First-principles data

compound	system	theory	remark	d$_{min}$(Ru-Ru) in the cluster [Å]	distance to the nearest surface O atom [Å]	net atomic charge summed over the cluster, Bader method [e]	Hirshfeld-partitioned net spin moment on the supported cluster [μB]	E$_{adh}$ (vs. isolated cluster at its as-adsorbed geometry, positive if bound) [eV]
ruthenium cluster (n = 2) on a bare monoclinic-phase ZrO$_{2}$(-111) substrate	lowest in energy among the flat-lying isomers	r2SCAN+rVV10	-	2.38	2.00	0.24	2.0	4.21
3-atom Ru cluster on TiN(111), with a full layer of O in the places of the next N, and H on one O in three	lowest-energy 3D or upright configuration	r2SCAN+rVV10	an idealized termination	2.30	2.09	0.56	6.8	2.72